DFT results

Task: estimate the MACE-MPA-0+D3(BJ) (machine-learned potential) result for AlGa2P2As (space group P3m1, No. 156).
Answer: lowest optical phonon at the zone centre (negative if imaginary) 65.72 cm⁻¹

Task: estimate the DFT-PBEsol result for rhombohedral Bi (space group R-3m, No. 166).
Answer: lowest optical phonon at the zone centre (negative if imaginary) 65.24 cm⁻¹

Task: estimate the PET-OMat-S+D3(BJ) (machine-learned potential) result for zinc-blende InP (space group F-43m, No. 216) (ε_biax = -1% in the (001) plane).
Answer: lowest optical phonon at the zone centre (negative if imaginary) 298.8 cm⁻¹

Task: estimate the PET-OMat-S (machine-learned potential) result for FePtPdNi (space group Pmmm).
Answer: lowest optical phonon at the zone centre (negative if imaginary) 113.7 cm⁻¹

Task: estimate the AM05 result for Ag2K3Rb3O2 (space group P-4m2, No. 115).
Answer: lowest optical phonon at the zone centre (negative if imaginary) 36.86 cm⁻¹

Q: What does PET-OMat-S (machine-learned potential) give for GaMnSe2Br (space group P2/m, No. 10) (remark: not the ground state)?
A: The lowest optical phonon at the zone centre (negative if imaginary) is -60.69 cm⁻¹.

Task: estimate the DFT-PBEsol result for KLaTi2O6 (space group P4/mmm) (+2.4% biaxial strain in the (001) plane, other dimensions held).
Answer: lowest optical phonon at the zone centre (negative if imaginary) -187.8 cm⁻¹, mean electronic relative permittivity 6.562 and long-wavelength refractive index (mean over directions) 2.562

In experiments on TiSrO3 (Pm-3m), the electronic permittivity is 6.1 (from refractive index squared) and the refractive index is 2.409 (single crystal, at 589 nm). In experiments on TiSrO3 (phase not stated), the size of the birefringence is 0.001 (single crystal, 99% 18O-substituted, ferroelectric, approximate low-temperature maximum, zero field, rotating analyzer).
Task: estimate the DFT-PBE result for TiSrO3 (space group P4mm, No. 99).
Answer: lowest optical phonon at the zone centre (negative if imaginary) -69.27 cm⁻¹, mean electronic relative permittivity 5.993, long-wavelength refractive index (mean over directions) 2.448 and birefringence (extraordinary less ordinary index) -0.101

Q: What does DFT-r2SCAN give for rutile FeF2 (space group P42/mnm, No. 136)?
A: The lowest optical phonon at the zone centre (negative if imaginary) is 61.45 cm⁻¹.

Q: What does MACE-MPA-0 (machine-learned potential) give for Zr8CaSr7O24 (space group Pm-3m, No. 221)?
A: The lowest optical phonon at the zone centre (negative if imaginary) is -186.3 cm⁻¹.

Q: What does MACE-MPA-0 (machine-learned potential) give for Pt3Ta (space group Pm-3m, No. 221)?
A: The lowest optical phonon at the zone centre (negative if imaginary) is 85.89 cm⁻¹.

Task: estimate the DFT-r2SCAN result for BiTlO3 (space group Pbcm, No. 57).
Answer: lowest optical phonon at the zone centre (negative if imaginary) -154.8 cm⁻¹

Task: estimate the SevenNet-l3i5 (machine-learned potential) result for Al3Cu2Ir (space group Fmm2, No. 42) (remark: doubtful: it relaxed to a cell whose proportions differ from the given one's by over 8%).
Answer: lowest optical phonon at the zone centre (negative if imaginary) -95.97 cm⁻¹

Task: estimate the PET-OMat-S (machine-learned potential) result for ordered Hf0.5Zr0.5Nb2 (space group F-43m, No. 216).
Answer: lowest optical phonon at the zone centre (negative if imaginary) 106.6 cm⁻¹

Task: estimate the DFT-PBE result for AlCsBrF2 (space group Imm2, No. 44).
Answer: lowest optical phonon at the zone centre (negative if imaginary) -35.52 cm⁻¹ and mean electronic relative permittivity 2.505

Task: estimate the SevenNet-l3i5 (machine-learned potential) result for Al2VGe (space group P4/mmm, No. 123).
Answer: lowest optical phonon at the zone centre (negative if imaginary) 113.3 cm⁻¹

Task: estimate the MACE-MPA-0 (machine-learned potential) result for LaSbTe3 (space group P21/m).
Answer: lowest optical phonon at the zone centre (negative if imaginary) -31.70 cm⁻¹

Q: What does DFT-PBE give for Al3Cu2 (space group P-3m1, No. 164) (ε_biax = +1.6% in the (0001) plane)?
A: The lowest optical phonon at the zone centre (negative if imaginary) is 102.1 cm⁻¹.

Task: estimate the PET-MAD-S 1.6 (machine-learned potential) result for hexagonal-diamond Ge (space group P63/mmc) (+1.2% biaxial strain in the (0001) plane).
Answer: lowest optical phonon at the zone centre (negative if imaginary) 60.53 cm⁻¹

Q: What does DFT (LDA) give for hcp Mg (space group P63/mmc)?
A: The lowest optical phonon at the zone centre (negative if imaginary) is 132.9 cm⁻¹.

Q: What does PET-OMat-S (machine-learned potential) give for VPtTe4 (space group P-3m1)?
A: The lowest optical phonon at the zone centre (negative if imaginary) is 26.20 cm⁻¹.

Task: estimate the MACE-MPA-0 (machine-learned potential) result for Ti2Ba2O5S (space group Pmm2, No. 25).
Answer: lowest optical phonon at the zone centre (negative if imaginary) -316.6 cm⁻¹

Task: estimate the MACE-MPA-0 (machine-learned potential) result for Hf2TiTaN4 (space group P2/m).
Answer: lowest optical phonon at the zone centre (negative if imaginary) 53.05 cm⁻¹

Q: What does DFT-PBEsol give for a sheet of NiO?
A: The lowest optical phonon at the zone centre (negative if imaginary) is 49.97 cm⁻¹.

Q: What does DFT-PBEsol give for Ga2NAs (space group P-4m2, No. 115) (+2.25% [100]/[001] shear strain)?
A: The lowest optical phonon at the zone centre (negative if imaginary) is 100.6 cm⁻¹.

Task: estimate the DFT-PBEsol result for ordered In0.5Al0.5Sb (space group P3m1, No. 156) (ε_biax = +1% in the (0001) plane).
Answer: lowest optical phonon at the zone centre (negative if imaginary) 35.70 cm⁻¹

Task: estimate the MACE-MPA-0 (machine-learned potential) result for ordered Mg0.5Hg0.5Se (space group R3m, No. 160) (ε_biax = +0.8% in the (0001) plane).
Answer: lowest optical phonon at the zone centre (negative if imaginary) 37.48 cm⁻¹

Q: What does DFT-PBE give for wurtzite GaAs (space group P63mc) (+2% biaxial strain in the (10-10) plane)?
A: The lowest optical phonon at the zone centre (negative if imaginary) is 57.58 cm⁻¹.

Q: What does DFT-PBEsol give for Ru2Ni (space group I4/mmm, No. 139)?
A: The lowest optical phonon at the zone centre (negative if imaginary) is 178.6 cm⁻¹.

Task: estimate the DFT-PBE result for B2AlP2Sb (space group P3m1, No. 156).
Answer: lowest optical phonon at the zone centre (negative if imaginary) 90.65 cm⁻¹

Task: estimate the PET-OMat-S (machine-learned potential) result for HgBa2TeO6 (space group Fm-3m, No. 225).
Answer: lowest optical phonon at the zone centre (negative if imaginary) -118.2 cm⁻¹

Task: estimate the PET-OMat-S (machine-learned potential) result for FeAgC2O6 (space group R-3, No. 148) (-3% uniaxial strain parallel to [0001]) (remark: not the ground state).
Answer: lowest optical phonon at the zone centre (negative if imaginary) 100.4 cm⁻¹